Computed values

CaNiSi3 (Cmmm, #65) by PBEsol+DMFT -> largest lasting moment of a d shell in the paramagnet 0.035 μB, largest instantaneous moment of a d shell 0.940 μB, mass enhancement of the quasiparticles 1.048
FeCo4Pd (P6/mmm) by PBEsol+DMFT -> largest lasting moment of a d shell in the paramagnet 2.434 μB, largest instantaneous moment of a d shell 2.706 μB
ordered Ti0.5Zr0.5Al2 (F-43m, #216) by PBEsol+DMFT -> largest lasting moment of a d shell in the paramagnet 0.153 μB, largest instantaneous moment of a d shell 1.631 μB, mass enhancement of the quasiparticles 1.113
ZnCu2O3 (Cmmm, #65) by PBEsol+DMFT -> largest lasting moment of a d shell in the paramagnet 0.762 μB, largest instantaneous moment of a d shell 0.911 μB
Ti5Ni6Cu (Immm, #71) by PBEsol+DMFT -> largest lasting moment of a d shell in the paramagnet 0.208 μB, largest instantaneous moment of a d shell 1.643 μB, mass enhancement of the quasiparticles 1.264
C14H16Cu2N8S4 (P-1, #2), pressurized to 0.5 GPa by PBEsol+DMFT -> largest lasting moment of a d shell in the paramagnet 0.107 μB, largest instantaneous moment of a d shell 0.431 μB
Co2PtNi (Pmmm, #47) by PBEsol+DMFT -> largest lasting moment of a d shell in the paramagnet 1.143 μB, largest instantaneous moment of a d shell 1.735 μB, mass enhancement of the quasiparticles 2.615
Ge2MnTe4 (R-3m, #166), under biaxial strain of +1.5% in the (0001) plane, other dimensions fixed by PBEsol+DMFT -> largest lasting moment of a d shell in the paramagnet 3.656 μB, largest instantaneous moment of a d shell 3.799 μB
VCoCd2 (P4/mmm) by PBEsol+DMFT -> largest lasting moment of a d shell in the paramagnet 3.354 μB, largest instantaneous moment of a d shell 3.578 μB
Nb3Co4Ag (P3m1, #156) by PBEsol+DMFT -> largest lasting moment of a d shell in the paramagnet 1.056 μB, largest instantaneous moment of a d shell 1.744 μB, mass enhancement of the quasiparticles 2.002
MoMn3B4 (Pm, #6) by PBEsol+DMFT -> largest lasting moment of a d shell in the paramagnet 1.595 μB, largest instantaneous moment of a d shell 2.398 μB
Fe4IrAl5 (P4/mmm, #123), (001) plane strained biaxially by -1.6% by PBEsol+DMFT -> largest lasting moment of a d shell in the paramagnet 0.566 μB, largest instantaneous moment of a d shell 1.710 μB, mass enhancement of the quasiparticles 1.633
Ta3Ni4 (I4/mmm, #139), +1% [100] uniaxial strain by PBEsol+DMFT -> largest lasting moment of a d shell in the paramagnet 0.047 μB, largest instantaneous moment of a d shell 1.042 μB, mass enhancement of the quasiparticles 1.136
Pt6Pd5Si (Cmmm, #65) by PBEsol+DMFT -> largest lasting moment of a d shell in the paramagnet 0.075 μB, largest instantaneous moment of a d shell 0.785 μB, mass enhancement of the quasiparticles 1.055
Mn2Fe3Co5 (P4/mmm), at 12 GPa by PBEsol+DMFT -> largest lasting moment of a d shell in the paramagnet 1.214 μB, largest instantaneous moment of a d shell 2.112 μB, mass enhancement of the quasiparticles 2.068
TaZr3Co4 (Pmmm) by PBEsol+DMFT -> largest lasting moment of a d shell in the paramagnet 0.597 μB, largest instantaneous moment of a d shell 1.528 μB, mass enhancement of the quasiparticles 1.554
Co7Al (Fm-3m, #225), (001) plane strained biaxially by +1.5% by PBEsol+DMFT -> largest lasting moment of a d shell in the paramagnet 0.636 μB, largest instantaneous moment of a d shell 1.617 μB, mass enhancement of the quasiparticles 1.938
Mg2NiO4 (Imma) by PBEsol+DMFT -> largest lasting moment of a d shell in the paramagnet 0.000 μB, largest instantaneous moment of a d shell 1.178 μB
Sc4PdAu2Ga (R-3m, #166) by PBEsol+DMFT -> largest lasting moment of a d shell in the paramagnet 0.000 μB, largest instantaneous moment of a d shell 0.735 μB, mass enhancement of the quasiparticles 1.001
Co2Pt5Ni5 (C2/m, #12) by PBEsol+DMFT -> largest lasting moment of a d shell in the paramagnet 1.383 μB, largest instantaneous moment of a d shell 1.831 μB, mass enhancement of the quasiparticles 2.420
LaYMnRh2 (Imm2, #44) by PBEsol+DMFT -> largest lasting moment of a d shell in the paramagnet 3.837 μB, largest instantaneous moment of a d shell 3.945 μB
Mg2NiGaO6 (R3, #146), (0001) plane strained biaxially by -1% by PBEsol+DMFT -> largest lasting moment of a d shell in the paramagnet 0.089 μB, largest instantaneous moment of a d shell 1.205 μB, mass enhancement of the quasiparticles 1.050
MnFeCoNi (I-4m2, #119), pressurized to 12 GPa by PBEsol+DMFT -> largest lasting moment of a d shell in the paramagnet 1.543 μB, largest instantaneous moment of a d shell 2.480 μB, mass enhancement of the quasiparticles 2.565
Co2Al3 (P63/mmc, #194), pressurized to 6 GPa by PBEsol+DMFT -> largest lasting moment of a d shell in the paramagnet 0.191 μB, largest instantaneous moment of a d shell 1.330 μB, mass enhancement of the quasiparticles 1.345
Ba4Co (Fdd2, #43) by PBEsol+DMFT -> largest lasting moment of a d shell in the paramagnet 0.215 μB, largest instantaneous moment of a d shell 1.225 μB, mass enhancement of the quasiparticles 1.139
RhCuO3 (C2/m) by PBEsol+DMFT -> largest lasting moment of a d shell in the paramagnet 0.648 μB, largest instantaneous moment of a d shell 1.313 μB, mass enhancement of the quasiparticles 2.074
Rb3RhO4 (I4/mmm, #139), -1% [100] uniaxial strain by PBEsol+DMFT (remark: doubtful: the differences between the cells may be largely numerical noise or rounding) -> largest lasting moment of a d shell in the paramagnet 0.507 μB
FeCo2Al (P4/mmm) by PBEsol+DMFT -> largest lasting moment of a d shell in the paramagnet 2.405 μB, largest instantaneous moment of a d shell 2.655 μB
Ti4Mn3Pd (P4/mmm, #123), +0.8% [110] uniaxial strain by PBEsol+DMFT -> largest lasting moment of a d shell in the paramagnet 0.714 μB, largest instantaneous moment of a d shell 2.105 μB, mass enhancement of the quasiparticles 1.468
TiGaCl6 (R-3, #148) by PBEsol+DMFT -> largest lasting moment of a d shell in the paramagnet 0.847 μB, largest instantaneous moment of a d shell 1.442 μB
Hf2NbVN4 (Cm, #8) by PBEsol+DMFT -> largest lasting moment of a d shell in the paramagnet 0.446 μB, largest instantaneous moment of a d shell 1.772 μB, mass enhancement of the quasiparticles 1.496
Mn3Sn (P63/mmc), +2.4% shear strain between [0001] and [1-100] by PBEsol+DMFT -> largest lasting moment of a d shell in the paramagnet 2.063 μB, largest instantaneous moment of a d shell 2.712 μB